Calculated properties

Crystal & Space group & Case & Theory & Remark & Result \\
\hline
amorphous GaZnO_x (Ga/Zn = 5/1) & - & O atom (bonded to 3 Ga; 3.13 Å from the defect) at an O vacancy holding one H (charge +1; as H on metal; the missing O was bonded to 3 Ga; nearest metals Ga at 1.7 Å, Ga at 1.8 Å, Ga at 2.2 Å, Ga at 3.5 Å and Ga at 3.5 Å) & HSE06 on r2SCAN geometries & such values missed their lab check; a learned potential made the glass & ¹⁷O C_Q 5.94 MHz \\
free-standing wurtzite (P6_3mc) AlN(10-10) slab with 6 cation layers & - & double-sided adsorption, 2 HCl per side per (2×1) cell of 31 Å² & r2SCAN+rVV10 & not checked against measurements & γ_surf (mean of both faces, relative to the crystal and free HCl at 0 K) -0.77 J m-2; total energy minus the energies of bulk wurtzite (B4, P63mc) and isolated HCl at 0 K -122.7 meV per cation; energy of adsorption on the initially bare film, per HCl (negative when energetically favoured) -3.280 eV \\
alpha-B & R-3m & - & r2SCAN+rVV10 & - & ΔV/V relative to rev-vdW-DF2, relaxed cells -0.2 % \\
Ta2N & P-3m1 & randomly placed O atoms on N sites, 12.1 per 100 lattice sites, or 36% of the N sites & r2SCAN on PBEsol geometries & a cell changed shape, which a film might not allow & g(E_F), electronic density of states per atom at the Fermi level 0.40 states/(eV atom) \\